First-principles data

Task: estimate the RPBE against the same mixture relaxed again result for palladium germanide (Pd8Ge) (Cmmm) (compare: mixture).
Answer: ΔE_RPBE vs. competing-phase mixture 22 meV/atom

Q: What does RPBE against the same mixture relaxed again give for InGa4N5 (I-4) (compare: mixture)?
A: The ΔE_RPBE vs. competing-phase mixture is 76 meV/atom.